Computed values

Compound	Symmetry	System	Method	Remark	Result	experimental value
Mg4TaNbO9	P3c1	-	r2SCAN	doubtful	m_h* (harmonic average over directions) 1.328 m_e	-
Cs2SeCl6	Fm-3m	-	DD-r²SCANH	-	calculated width of the largest electronic gap close to E_F 4.811 eV; calculated energy gap between occupied and unoccupied states 4.811 eV	-
BaLaAu2Zn2	P-3m1	-	r2SCAN	-	DOS near E_F (about ±0.4 eV) 0.686 states/eV per atom	-
Ba5Ga5Sn	P-6m2	Pb substituting for Sn, 1 in 4	optPBE-vdW	doubtful	DOS near E_F (about ±0.4 eV) 0.425 states/eV per atom	-
tetragonal Pt10Sc2SbAs	#139	-	PBEsol	-	formation enthalpy -0.74 eV atom⁻¹	-
trigonal PdPtSrO6	#149	(11-20) face, 7.8 Å thick film	mBEEF	doubtful: it includes the strain energy of another functional's geometry	surface formation energy 1.28 J/m^2	-
monoclinic Sn3V2S10	#12	isolated sheet, 1 ML	PBEsol+DMFT	-	highest long-lived on-site d-electron moment in the paramagnetic (PM) phase 0.803 μB; largest unscreened (instantaneous) d-shell local moment 1.885 μB; quasiparticle mass enhancement 1.683	-
hexagonal Ti	#191	(10-11) face, 15.9 Å thick film	SG4	doubtful: it includes the strain energy of another functional's geometry	surface formation energy 2.26 J/m^2	Ti (P63/mmc): mean surface energy = 1.7 J/m²
monoclinic GaIn7AsSb7	#8	neutral Sb-site vacancy (VSb) (site 6 of 7), 48-atom cell, chemical potentials of the pure elements	optPBE-vdW	doubtful: it includes the strain energy of another functional's geometry	E_form 1.56 eV	-
YAgSn	P63mc	(10-10) surface, 12.1 Å film	HSE06	-	calculated bandgap energy 0.00 eV	-
cubic SnSSe	#216	-	r²SCAN+D3(BJ)	-	calculated smallest valence-to-conduction band gap at the same k-point 1.085 eV	-
BaH2Ni3V2O10	R-3m	-	r2SCAN	not the ground state	maximum atom-resolved spin moment 1.649 μB	-
CuAu-ordered CuInS2	P-4m2	Zn substituting for In, 10% Zn	r2SCAN	-	a 3.910 angstrom; lattice parameter c 5.476 angstrom; ⟨d⟩ from the doped site to its 4 NNs 2.348 angstrom; ΔV_atom/V_atom -1.346 %	-
rhombohedral AlScY2O6	#148	substitutional Pb impurity at the Sc site (PbSc), substitution level 1/4	LDA	-	cell spin magnetic moment 0.975 μB; maximum atom-resolved spin moment 0.230 μB	-
Ir3Rh	I4/mmm	(100) surface, 3.8 Å film	BEEF-vdW	doubtful: it includes the strain energy of another functional's geometry	surface formation energy 2.76 J/m^2	-
cubic Ir7Ti	#225	substitutional Rh impurity at the Ir site (RhIr) (next to 10 Ir and 2 Ti), substitution level 1/28	PBEsol	-	DOS near E_F (about ±0.4 eV) 0.756 states/eV per atom	-